H loss from cyclo[CH2CH2CH2CH2CH2CH2]* to the surface, giving cyclo[CH2CH2CH2CH2CH2CH]* + H*, on Ir(100) | RPBE//rev-vdW-DF2 (remark: the reactant is unbound in this method, so this means little) | forward barrier Ea,fwd, referenced to the adsorbed reactant: 0.55 eV
reaction Mo(CH2CHCH2)Cp(CO)2* → Mo(CH2CHCH2)(CO)2* + (Cp)* on Mo(321) precovered with 10.8 H per nm², simulation cell of 1.67 nm² in the surface plane | rev-vdW-DF2 (remark: this method missed its lab check on clean surfaces' barriers; an adsorbate's ring lies on the surface, and has nearly left its metal; the barrier may be too high, as the path starts above the reactants' lowest state) | forward barrier Ea,fwd, referenced to the adsorbed reactant: 0.44 eV